formula & space group & system & theory & remark & result \\
\hline
B$_{2}$H$_{6}$ on clean AlN(10$\bar{1}$0) & - & coverage 1.08 per nm², intact & r²SCAN+rVV10 & not checked against measurements; at best metastable, as a reacted form is lower in r2SCAN+rVV10 & E$_{ad}$ (negative values indicate attraction to the surface) -0.90 eV \\
V$_{3}$PN & Cmcm, No. 63 & - & LAK & not checked against measurements & ballistic conductance per unit area across the (111) plane 0.683 ×10¹⁵ S/m²; orientation-averaged ballistic conductance per unit area 0.623 ×10¹⁵ S/m² \\
SH on Se's site in free-standing monolayer 2H-WSe2 & - & - & HSE06 & a lower bound, as the guest's own compounds aren't counted; not checked against measurements & formation energy when neutral (W-rich, with S from α-S and H from H2 gas) 0.12 eV; formation energy when neutral (Se-rich, with S from α-S and H from H2 gas) 1.10 eV \\
single gas-phase pair of neutral N and Y atoms & - & lowest electronic state found, spin-unrestricted & scalar-relativistic PBE0 & unlike r2SCAN's & net unpaired electron count at an internuclear distance of 0.8 Å 0.00 \\
In-Ga-Zn oxide (amorphous, 3:1:2 metal atomic ratio) & - & O atom (neighbours Zn at 2.04 Å (which has 5 O), In at 2.06 Å (4 O), In at 2.09 Å (6 O); 2.65 Å from the defect) at an O vacancy (charge +1; the missing O was bonded to 1 In, 1 Ga and 2 Zn; nearest metals Ga at 1.8 Å, In at 2.0 Å, Zn at 2.6 Å, Zn at 2.8 Å and Zn at 2.9 Å) & r2SCAN & not checked against measurements; a learned potential made the glass; the structure isn't a minimum in HSE06; this form is never the stable one in HSE06 & isotropic hyperfine interaction constant of the ¹⁷O nucleus -64.0 MHz; ¹⁷O hyperfine coupling A$_{xx}$ (smallest-magnitude principal value) -43.0 MHz; principal ¹⁷O hyperfine coupling constant of intermediate magnitude -44.0 MHz; largest-magnitude principal component of the oxygen-17 hyperfine interaction -105 MHz \\
non-crystalline SiO$_{2}$ with 4.1 surface OH groups per square nanometer & - & reaction O-[C3H9Si]* + Hf(MeCp)2Me2 → O-Hf(MeCp)2Me* + [C3H9Si]Me (Hf(MeCp)2Me2 = dimethylbis(methylcyclopentadienyl)hafnium) at a full inhibitor layer of (dimethylamino)trimethylsilane (bound by SiMe3(NMe2) + H* → SiC3H9* + C2H7N; 2.8 per nm²), less one molecule per cell,, 1.45 nm² cell & ωB97M-V//r²SCAN+rVV10 & not checked against measurements; one patch of a glass that a learned potential made; the slab has a lower form & energy change of reaction from isolated reactants to adsorbed products -1.50 eV; ΔE, separated reactants → separated products -0.97 eV \\
gallium monoarsenide (GaAs) & F$\bar{4}$3m, No. 216 & ordered substitutional alloy with C occupying 1/8 of the Ga sites, neutral Ga7CAs8 cell of symmetry F-43m, in tension along [111], other stresses relaxed & r2SCAN & the structure may change to another form before the highest stress; run without spin, though a magnetic state lies lower at the highest stress & volume change at 22.5% tensile strain 18.2 % \\
WCl$_{6}$ + Si$_{2}$H$_{6}$ → WHCl$_{5}$ + SiH$_{3}$SiH$_{2}$Cl (gas-phase ligand exchange) & - & - & transition-state theory with Eckart tunneling on PBE0-D3(BJ)//ωB97X-D3(BJ) & not checked against measurements; part of the path wasn't followed, so the barrier may be higher & log₁₀ of the second-order rate constant (cm³ molecule⁻¹ s⁻¹) in the infinite-pressure limit at 100 °C -25.5; log₁₀ of the second-order rate constant (cm³ molecule⁻¹ s⁻¹) in the infinite-pressure limit at 200 °C -23.0; log₁₀ of the second-order rate constant (cm³ molecule⁻¹ s⁻¹) in the infinite-pressure limit at 300 °C -21.4; log₁₀ of the second-order rate constant (cm³ molecule⁻¹ s⁻¹) in the infinite-pressure limit at 400 °C -20.2 \\